Computed values

Calculations on Ca(OH)F in P2_13 (gap: HSE06, wavelength: 193, thickness: 500) with r2SCAN with independent particles and HSE06's gap, at 193 nm yield an index of refraction at λ = 193 nm (if hν is below the direct bandgap) of 1.67 and a birefringence Δn at 193 nm for a photon energy below the direct gap of 0.000. Calculations on K2CdGe2F12 in P-4 (gap: G0W0, wavelength: 193, thickness: 500) with r2SCAN with independent particles and G0W0's gap, at 193 nm yield an index of refraction at λ = 193 nm (if hν is below the direct bandgap) of 1.39 and a birefringence Δn at 193 nm for a photon energy below the direct gap of 0.002.